BaMg₂O₃ (space group Immm, No. 71), at 12 GPa by HSE06 → calculated energy band gap 4.7 eV
Mg4PbSiO8 (space group P3m1) by HSE06 → calculated energy band gap 3.6 eV